First-principles data

CaCdSnO4 [Imma] by HSE06 => calculated bandgap 2.99 eV
CaPu2B10O19 [C2] by r2SCAN+U => calculated bandgap 1.86 eV
SrIn2As2 [P2/m] by HSE06 => calculated bandgap 0.88 eV
Ag5PSe6 [C2/m] by HSE06 => calculated bandgap 0.00 eV
RbLuMnSe3 [Cmcm] by HSE06 => calculated bandgap 3.03 eV
SrSb3Se6 [P21/m] by r2SCAN+rVV10 => calculated bandgap 0.00 eV
Cs2TlAgCl6 [Fm-3m] by HSE06 => calculated bandgap 0.67 eV; vs measured: band gap = 1.96 eV (double perovskite, direct, parity-forbidden transition)
LuVF6 [C2/m] by HSE06 => calculated bandgap 3.55 eV
Mg2Zr3Pd3 [P63/mcm] by r2SCAN => calculated bandgap 0.00 eV
LaCeSe2F2 [P4mm] by HSE06 => calculated bandgap 1.88 eV
La7YAl8O24 [Pm-3m] by HSE06 => calculated bandgap 4.79 eV
KNaMg2Cl6 [C2/c] by HSE06 => calculated bandgap 6.06 eV
Mg3FeAl12Si4O24(BO3)4 [Pm] by HSE06 => calculated bandgap 3.94 eV
Cd3Sc2Ge3O12 [Ia-3d] by HSE06 => calculated bandgap 4.18 eV
AcCu2GaS4 [I222] by HSE06 => calculated bandgap 1.61 eV
SrCu2GeSe4 [Pmn21] by r2SCAN+rVV10 => calculated bandgap 0.89 eV